DFT results

crystal & space group & case & method & remark & result \\
\hline
α-cristobalite SiO2(101) with 4.9 single silanols per nm² & - & reaction Y-O-H* + Ti(OMe)4 → Y-O-Ti(OMe)3* + MeOH (next cycle's ligand exchange; following O-H* + YCp3 → O-Y(C5H5)2* + CpH and then O-Y(C5H5)2* + H2O → O-Y(C5H5)(OH)* + CpH and then O-Y(C5H5)(OH)* + H2O → O-Y(OH)2* + CpH; the grafted Y is bonded to three O and one OH of the surface), 1.63 nm² cell & RPBE//r²SCAN+rVV10 & r2SCAN+rVV10 missed its lab check on barriers; a surface group had already gained or lost an atom, unlike in the equation; the reference surface relaxed to a lower form; the starting fragment isn't quite the equation's & reaction barrier with respect to the adsorbed initial state 0.68 eV; energy of the activated complex with the isolated reactants taken as zero 0.21 eV; transition-state energy relative to the adsorbed products 0.38 eV; overall activation energy (maximum energy increase from any state to any later state, including desorption) 0.68 eV \\
HfO$_2$ & Pca2$_1$ & nearest-neighbor Zr$_{\mathrm{Hf}}$–Si$_{\mathrm{Hf}}$ pair, charge -1, spin 1/2, about C1 symmetry & r²SCAN on HSE06 geometries & the electron may be partly the host's own & spin population summed over all Hf atoms 0.06 electrons; spin population summed over all O atoms 0.34 electrons; spin population summed over all Si atoms 0.60 electrons; spin population summed over all Zr atoms 0.01 electrons \\